DFT results

| Formula | Symmetry | Theory | Density of states within about 0.2 eV of the Fermi energy [states/eV per atom] | Arithmetic mean of the Voigt and Reuss shear moduli [GPa] | VRH Young's modulus [GPa] | c11 [GPa] | c12 [GPa] | c13 [GPa] |
|---|---|---|---|---|---|---|---|---|
| Pd3Cu3Sn2 | P-6m2 | r2SCAN | 0.383 | 45.10 | 122.4 | 188.0 | 113.3 | 111.5 |